With r2SCAN+rVV10//rev-vdW-DF2, we obtain for the RhCl(CO)$_2$* fragmentation step giving RhCl(CO)* + CO* on an Rh(100) slab (remark: this method puts whole depositions too far uphill) a surface reaction energy ΔE, each adsorbate in its own cell of -0.36 eV.

With HSE06-D3(BJ)//r2SCAN+rVV10, we obtain for the reaction O-H* + GaMe3 → O-GaMe2* + CH4 (first ligand exchange) on hydroxylated monoclinic HfO2(-111), with 2.3 terminal OH and 2.3 bridging OH per nm² (1.31 nm² cell) (remark: not checked against measurements; other bonds change too) a reaction energy from separated reactants to separated products of -1.21 eV, a relative energy of the adsorbed product state before desorption (separated reactants = 0) of -1.52 eV and a desorption energy of the gas-phase product of 0.31 eV.

With r2SCAN on r2SCAN+rVV10 geometries, we obtain for the reaction S-S + H2O → S-OH + H-S of one molecule with one S-S bond in GeS$_2$ with an amorphous structure (minimum over the sampled bonds of this type) (remark: the same calculation in r2SCAN+rVV10 missed its lab check on reaction energies; a learned potential made the glass) a product-state energy with the free molecule plus empty glass as the zero of energy (negative = more stable) of 0.74 eV.

With r2SCAN+rVV10//rev-vdW-DF2, we obtain for the elementary step Al(CH₃CH(CH₂)CH₃)2* + RuF₅* → Al(CH₃CH(CH₂)CH₃)2F* + RuF₄* over RuAl(100) with Al termination (remark: this method puts whole depositions too far uphill) a surface reaction energy ΔE, each adsorbate in its own cell of -2.79 eV.

With RPBE//r2SCAN+rVV10, we obtain for the ligand transfer F* + Hhfac → hfac* + HF, which hands hfac to the added Ga atom (originally bonded to 6 F) on GaF$_3$(01$\bar{1}$2) + 1 GaF$_3$ unit (2.01 nm² slab cell) (remark: not checked against measurements; a surface atom is also pulled from its site) a reaction energy from the separated reactants to the separated products of 0.24 eV, a reaction energy with products still adsorbed, relative to the separated reactants of -0.07 eV and a product desorption energy of 0.31 eV.

With RPBE//rev-vdW-DF2, we obtain for N$_2$H$_4$* → 2 NH$_2$* on CH$_2$CHCH$_2$-precovered Mo(321) (2.7 CH$_2$CHCH$_2$/nm²) (slab cell with a surface area of 1.11 nm²) (remark: not checked against measurements; the layer rearranges into a higher form than its reference, and a lower one may exist) a surface reaction energy ΔE, each adsorbate in its own cell of -2.97 eV.

Calculations on the reaction NiH(tmeda)Cl* + H* → Ni(tmeda)Cl* + H2* on Al-terminated Ni2Al3(10-11) (tmeda: tetramethylethylenediamine) with rev-vdW-DF2 (remark: this method puts whole depositions too far uphill) yield a surface reaction energy ΔE, each adsorbate in its own cell of 0.78 eV.

Calculations on the reaction Si-O + H2S → Si-SH + H-O of one molecule with one Si-O bond in La$_2$Si$_2$O$_7$ with an amorphous structure (attack on Si with 4 O ligands, at one bond of length 1.65 Å selected for a low TS, leaving O attached to 1 Si and 2 La at 96° and 108° relative to the bond) with rev-vdW-DF2 on r2SCAN+rVV10 geometries (remark: the same calculation in r2SCAN+rVV10 missed its lab check on reaction energies; a learned potential made the glass; other bonds change too; the search is unsure in glasses with a metal; the molecule falls apart with no barrier; the attacked bond doesn't fully break) yield a product-state energy with the free molecule plus empty glass as the zero of energy (negative = more stable) of 0.97 eV.

With rev-vdW-DF2, we obtain for the bond-breaking step SiHCH$_3$* → CH$_3$* + SiH* on the Mo/Si-terminated (110) slab of tetragonal MoSi$_2$ (remark: not checked against measurements) a surface reaction energy ΔE, each adsorbate in its own cell of 0.59 eV.

Calculations on the reaction Mg-O + HF → Mg-F + H-O of one molecule with one Mg-O bond in CaMgSi$_2$O$_6$ with an amorphous structure (at one 1.92 Å bond picked for a low transition state, with the attacked Mg bonded to 5 O, and the leaving O to 1 Si, 1 Mg and 1 Ca at angles of 119° and 131° to the bond) with r2SCAN on r2SCAN+rVV10 geometries (remark: the same calculation in r2SCAN+rVV10 missed its lab check on reaction energies; a learned potential made the glass; other bonds change too; the search is unsure in glasses with a metal; the molecule falls apart with no barrier; the attacked bond doesn't fully break) yield a product-state energy with the free molecule plus empty glass as the zero of energy (negative = more stable) of -1.40 eV.

Calculations on the reaction O-H* + O-Mg(OH)* → (O)2Mg* + H2O (condensation; following O-H* + MgCp2 → O-Mg(C5H5)* + CpH and then O-Mg(C5H5)* + H2O → O-Mg(OH)* + CpH; the grafted Mg is bonded to one O and two OH of the surface) on α-Al$_2$O$_3$(0001) hydroxylated to 15.3 bridging OH/nm² (A$_{cell}$ = 1.37 nm²) with RPBE//r2SCAN+rVV10 (remark: not checked against measurements) yield an energy of the separated products relative to the initial state of 1.06 eV, a reaction energy with the products still adsorbed of 0.33 eV and a desorption energy of the gas-phase product of 0.72 eV.

Calculations on the etch step (*N)2SiF2 + H2O(g) → (*N)SiF2(OH) + *NH (H2O breaking the Si-N back bond; once the site has reacted with 1 HF) on (10$\bar{1}$0)-oriented β-Si$_3$N$_4$ covered by NH$_2$ and NH species at respective areal densities of 4.5 and 4.5 per nm² (A$_{cell}$ = 1.32 nm²) with r2SCAN+rVV10 (remark: not checked against measurements; other bonds change too) yield a ΔE$_r$ for the best of the sites examined (separated reactants to product) of -0.85 eV.

Calculations on cleavage of NH$_3$* into NH$_2$* + H* on a D0₂₃ ZrAl$_3$(110) slab terminated by Al with rev-vdW-DF2 (remark: not checked against measurements) yield a surface reaction energy ΔE, each adsorbate in its own cell of -0.88 eV.

With r2SCAN+rVV10//rev-vdW-DF2, we obtain for the reaction Ti(CH3CH(CH2)O)(CH3CH(CH3)O)3* → Ti(CH3CH(CH3)O)3* + CH3CH(CH2)O* on Si/Ti-terminated C54-TiSi2(131) (axes a < b < c) (remark: this method puts whole depositions too far uphill) a surface reaction energy ΔE, each adsorbate in its own cell of -1.41 eV.

With r2SCAN+rVV10//rev-vdW-DF2, we obtain for CH$_2$CC* → CHCC* + H* on Si/Ti-terminated Ti$_5$Si$_3$(0001) (remark: not checked against measurements; run without spin, with rev-vdW-DF2's change with spin added; the program warned about an electronic state) a surface reaction energy ΔE, each adsorbate in its own cell of -1.26 eV.

Calculations on decomposition of SiH$_2$I$_2$* to SiH$_2$I* + I* on Ni/Si-terminated NiSi(111) preloaded with 5.2 I/nm² (slab cell with a surface area of 1.16 nm²) with RPBE//rev-vdW-DF2 (remark: not checked against measurements; it may split as it lands; the layer rearranges into a higher form than its reference, and a lower one may exist; an adsorbed state may be short-lived) yield a surface reaction energy ΔE, each adsorbate in its own cell of 1.48 eV.

Calculations on the reaction SiH3* + H* → SiH4(g) (recombinative desorption) at two neighbouring top atoms (Al-SiH3 and Al-H) on AlN(0001) with H background coverage around the reaction site (H-covered to 0.75 monolayer, 1.00 nm² periodic surface cell) with r2SCAN+rVV10 (remark: not checked against measurements) yield an E$_{rxn}$ to fully separated products of 3.03 eV.

With r2SCAN+rVV10, we obtain for the reaction Si-O + NH3 → Si-NH2 + H-O of one molecule with one Si-O bond in ZrSiO$_4$ with an amorphous structure (minimum over the sampled bonds of this type) (remark: this method missed its lab check on reaction energies; a learned potential made the glass; the search is unsure in glasses with a metal) a product-state energy with the free molecule plus empty glass as the zero of energy (negative = more stable) of -1.07 eV.

With RPBE//r2SCAN+rVV10, we obtain for the etch step (*Br)(*Sb)GaBr2 → the surface without it + GaBr3(g) (GaBr3 leaving; once the site has reacted with 3 Br2) on bare GaSb(110) (1.58 nm² cell) (remark: not checked against measurements) a reaction energy to separated products at the most favourable site found of -0.10 eV.

With rev-vdW-DF2, we obtain for the reaction ScBr* + H* → Sc* + HBr* on Sc/Si-terminated ScSi(010) (axes c < a < b) (remark: this method puts whole depositions too far uphill) a surface reaction energy ΔE, each adsorbate in its own cell of 3.07 eV.

Calculations on the reaction C=C + HBr → C(Br)-CH of one molecule with one C=C bond in hydrogenated amorphous carbon (a-C:H) with 36% H (modelled as C96H54) (at one 1.34 Å bond picked for a low transition state, with the attacked C bonded to 3 C, and the double bond's other C to 1 H and 2 C at angles of 119° and 126° to the bond) with rev-vdW-DF2 on r2SCAN+rVV10 geometries (remark: the same calculation in r2SCAN+rVV10 missed its lab check on reaction energies; the glass is a bond-switching model) yield a product-state energy with the free molecule plus empty glass as the zero of energy (negative = more stable) of -0.57 eV.

With rev-vdW-DF2, we obtain for MoBr$_3$_ads → MoBr$_2$_ads + Br_ads on silicon-terminated Mo$_5$Si$_3$(110) (remark: this method puts whole depositions too far uphill) a surface reaction energy ΔE, each adsorbate in its own cell of -0.35 eV.

Calculations on the reaction Hf-N + HCl → Hf-Cl + H-N of one molecule with one Hf-N bond in amorphous Hf2Si2O5N2 (at one 2.06 Å bond picked for a low product, with the attacked Hf bonded to 5 O and 1 N, and the leaving N to 1 Si and 2 Hf at angles of 100° and 120° to the bond) with rev-vdW-DF2 on r2SCAN+rVV10 geometries (remark: the same calculation in r2SCAN+rVV10 missed its lab check on reaction energies; a learned potential made the glass; other bonds change too; the search is unsure in glasses with a metal; the molecule falls apart with no barrier; the attacked bond doesn't fully break; counted from a lower form of the glass) yield a product-state energy with the free molecule plus empty glass as the zero of energy (negative = more stable) of -1.22 eV.

With HSE06-D3(BJ)//r2SCAN+rVV10, we obtain for the etch step (*O)GeCl4 → the surface without it + GeCl4(g) (GeCl4 leaving; once the site has reacted with 4 HCl) on pristine rutile GeO$_2$(110) (A$_{cell}$ = 1.07 nm²) (remark: not checked against measurements; sensitive to the slab's thickness) a reaction energy (products separated) of 0.40 eV.